Computed values

L12 Ni3Si
functional: vdW-DF-C09
Voigt-Reuss-Hill Poisson ratio ν_VRH: 0.293
aggregate compressional wave velocity V_P: 6.816 km s⁻¹
polycrystalline transverse sound velocity: 3.688 km s⁻¹
Debye temperature from elastic wave velocities: 560.7 K